{"compound": "surface reaction SiClOCH(CH2N(CH3)2)(CH3)(ads) → SiOCH(CH2N(CH3)2)(CH3)(ads) + Cl(ads) on NiSi(111) (Ni/Si termination)", "method": "rev-vdW-DF2", "Si-Cl distance in the transition state (breaking bond) [Å]": 2.41, "magnitude of the transition state's imaginary frequency (rigid slab) [cm-1]": 51, "net Bader charge on the adsorbate in the transition state [e]": -0.59, "zero-point correction to the forward barrier [eV]": -0.02}
{"compound": "the reaction SiCl3F* → SiCl2F* + Cl* on Si-terminated TaSi2(10-12)", "method": "rev-vdW-DF2", "Si-Cl distance in the transition state (breaking bond) [Å]": 2.16, "magnitude of the transition state's imaginary frequency (rigid slab) [cm-1]": 92, "net Bader charge on the adsorbate in the transition state [e]": -0.25, "zero-point correction to the forward barrier [eV]": -0.03}
{"compound": "the reaction SiCl3CH3* → SiCl2CH3* + Cl* on Si-terminated TiSi(210) (axes b < c < a)", "method": "rev-vdW-DF2", "Si-Cl distance in the transition state (breaking bond) [Å]": 2.14, "magnitude of the transition state's imaginary frequency (rigid slab) [cm-1]": 71, "net Bader charge on the adsorbate in the transition state [e]": -0.18, "zero-point correction to the forward barrier [eV]": -0.02}
{"compound": "surface decomposition of SiCl3CH3* to SiCl2CH3* + Cl* on the Si termination of Mo3Si(110)", "method": "rev-vdW-DF2", "Si-Cl distance in the transition state (breaking bond) [Å]": 2.24, "magnitude of the transition state's imaginary frequency (rigid slab) [cm-1]": 54, "net Bader charge on the adsorbate in the transition state [e]": -0.31, "zero-point correction to the forward barrier [eV]": -0.03}
{"compound": "loss of one Cl atom from adsorbed SiBrCl3 to the surface, forming SiBrCl2* and Cl*, on Si-terminated TiSi2 (C54) (111)", "method": "rev-vdW-DF2", "Si-Cl distance in the transition state (breaking bond) [Å]": 2.19, "magnitude of the transition state's imaginary frequency (rigid slab) [cm-1]": 77, "net Bader charge on the adsorbate in the transition state [e]": -0.36, "zero-point correction to the forward barrier [eV]": -0.03}
{"compound": "SiClCH3(ads) → SiCH3(ads) + Cl(ads) on hexagonal MoSi2(10-11) (Si termination)", "method": "rev-vdW-DF2", "remark": "the saddle has no imaginary mode on a rigid slab; the surface itself rearranges", "Si-Cl distance in the transition state (breaking bond) [Å]": 2.52, "net Bader charge on the adsorbate in the transition state [e]": -0.27, "zero-point correction to the forward barrier [eV]": -0.01}
{"compound": "surface step SiCl2CH3(ads) → SiClCH3(ads) + Cl(ads) on CsCl-structured RuSi(110) with mixed Ru/Si termination", "method": "rev-vdW-DF2", "Si-Cl distance in the transition state (breaking bond) [Å]": 2.77, "magnitude of the transition state's imaginary frequency (rigid slab) [cm-1]": 81, "net Bader charge on the adsorbate in the transition state [e]": -0.13, "zero-point correction to the forward barrier [eV]": -0.02}
{"compound": "reaction SiHCl* → SiH* + Cl* on Si-terminated ZrSi2(021) (axes c < a < b)", "method": "rev-vdW-DF2", "Si-Cl distance in the transition state (breaking bond) [Å]": 2.61, "magnitude of the transition state's imaginary frequency (rigid slab) [cm-1]": 146, "net Bader charge on the adsorbate in the transition state [e]": -0.63, "zero-point correction to the forward barrier [eV]": -0.03}
{"compound": "loss of one Cl atom from adsorbed SiH3Cl to the surface, forming SiH3* and Cl*, on Si-terminated WSi2(112) in the tetragonal phase", "method": "rev-vdW-DF2", "Si-Cl distance in the transition state (breaking bond) [Å]": 2.26, "magnitude of the transition state's imaginary frequency (rigid slab) [cm-1]": 146, "net Bader charge on the adsorbate in the transition state [e]": -0.15, "zero-point correction to the forward barrier [eV]": -0.02}
{"compound": "SiCl_ads → Cl_ads + Si_ads on the (110) surface of molybdenum", "method": "rev-vdW-DF2", "remark": "the saddle is mainly another motion than the bond's breaking", "Si-Cl distance in the transition state (breaking bond) [Å]": 2.17, "magnitude of the transition state's imaginary frequency (rigid slab) [cm-1]": 68, "net Bader charge on the adsorbate in the transition state [e]": -0.44, "zero-point correction to the forward barrier [eV]": -0.01}
{"compound": "reaction SiCl* + H* → HCl* + Si* on Co/Si-terminated CoSi(100) precovered with 16.2 Si per nm²", "system": "in-plane cell area 1.17 nm²", "method": "rev-vdW-DF2", "remark": "the barrier may be far too high, as the path may not begin at the reactant's lowest pose; the surface itself rearranges; the layer rearranges into a lower form than its reference; the layer is metastable", "Si-Cl distance in the transition state (breaking bond) [Å]": 2.76, "Cl-H distance in the transition state (forming bond) [Å]": 1.59, "magnitude of the transition state's imaginary frequency (rigid slab) [cm-1]": 713, "net Bader charge on the adsorbate in the transition state [e]": -0.08, "zero-point correction to the forward barrier [eV]": -0.12}
{"compound": "the reaction SiCl2I2* → SiClI2* + Cl* on Si-terminated PtSi(011) (axes b < a < c)", "method": "rev-vdW-DF2", "remark": "further bonds break past the saddle", "Si-Cl distance in the transition state (breaking bond) [Å]": 2.25, "magnitude of the transition state's imaginary frequency (rigid slab) [cm-1]": 65, "net Bader charge on the adsorbate in the transition state [e]": -0.27, "zero-point correction to the forward barrier [eV]": -0.03}
{"compound": "*SiClN(C(CH3)(NCH3))(CH3) → *SiN(C(CH3)(NCH3))(CH3) + *Cl on δ-Ni2Si(100) (Ni-term., b < a < c)", "method": "rev-vdW-DF2", "remark": "the surface itself rearranges", "Si-Cl distance in the transition state (breaking bond) [Å]": 2.65, "magnitude of the transition state's imaginary frequency (rigid slab) [cm-1]": 27, "net Bader charge on the adsorbate in the transition state [e]": -0.08, "zero-point correction to the forward barrier [eV]": 0.00}
{"compound": "scission of SiCl3I* into SiCl2I* and Cl* on the (011) face of IrSi terminated by Si (axes b < a < c)", "method": "rev-vdW-DF2", "remark": "further bonds break past the saddle", "Si-Cl distance in the transition state (breaking bond) [Å]": 2.19, "magnitude of the transition state's imaginary frequency (rigid slab) [cm-1]": 106, "net Bader charge on the adsorbate in the transition state [e]": -0.14, "zero-point correction to the forward barrier [eV]": -0.02}
{"compound": "surface decomposition of SiCl3OCH3* to SiCl2OCH3* + Cl* on the Si termination of NbSi2(10-12)", "method": "rev-vdW-DF2", "remark": "DFT didn't follow the whole path", "Si-Cl distance in the transition state (breaking bond) [Å]": 2.19, "magnitude of the transition state's imaginary frequency (rigid slab) [cm-1]": 37, "net Bader charge on the adsorbate in the transition state [e]": -0.43, "zero-point correction to the forward barrier [eV]": -0.02}
{"compound": "Cl abstraction from adsorbed SiCl3OC(CH3)(CHC(CH3)(O)), giving SiCl2OC(CH3)(CHC(CH3)(O))* + Cl*, on Si-terminated NiSi2(111)", "method": "rev-vdW-DF2", "Si-Cl distance in the transition state (breaking bond) [Å]": 2.32, "magnitude of the transition state's imaginary frequency (rigid slab) [cm-1]": 114, "net Bader charge on the adsorbate in the transition state [e]": -1.60, "zero-point correction to the forward barrier [eV]": -0.05}